Computed values

## the gas-phase ion-pair formation e⁻ + NiBr2 → NiBr⁺ + Br⁻ + e⁻
B2GP-PLYP-D3(BJ)//ωB97X-D3(BJ) results
remark: not checked against measurements; a ground state's spin is unsure
reaction threshold energy from thermochemistry at 0 K: 8.96 eV

## B2 NiAl, r2SCAN structure
r2SCAN + Boltzmann transport with a constant mean free path results
remark: this method missed its lab check
nH(295 K) from the magnitude of the mean Hall coefficient: 10.4 ×10²² cm⁻³
μH(295 K) per nm of mean free path: 0.824 cm2/V·s

## OH⁻ attack on an In(OH)₂(H₂O)-PH₂ cluster representing InP with In–P bond rupture in aqueous medium, 3 further explicit waters, etchant at 1 mol/L, hydrolysis
ωB97M-V/SMD//B3LYP-D4 results
remark: this method missed its lab check; the metal has fewer neighbors than in many solids, so may react far more easily than its film; the metal may hold too few waters; ωB97M-V's barriers on metals are below measured ones
free energy of activation ΔG_act (25 °C, max. rise from reactants or any prior minimum): 115.8 kJ mol⁻¹
log10 of the per-bond transition state theory rate in s⁻¹ at 25 °C in 1 M etchant: -7.5

## gas-phase reaction Zn(NMe2)(OH) → Zn(OH) + NMe2
PBE0-D3(BJ) results
remark: not checked against measurements
bond dissociation enthalpy (BDE) at 298 K: 265.3 kJ mol⁻¹
reaction entropy at 298 K and 1 bar: 167 J/(mol K)